When Mg2SnSe4 [Cmmm] is calculated with r2SCAN+rVV10, the shear modulus G is 34 GPa and the modulus of elasticity in tension is 83 GPa.
We ran DFT-PBEsol on Ca2Zr3Ge4 [P41212] and found that its shear modulus G is 54 GPa and its modulus of elasticity in tension is 136 GPa.
We ran DFT-r2SCAN on K3BiO [P1] and found that its shear modulus G is 6 GPa and its modulus of elasticity in tension is 16 GPa.
We ran DFT-r2SCAN on TlHf2S4 [P21/m] and found that its shear modulus G is 21 GPa and its modulus of elasticity in tension is 55 GPa.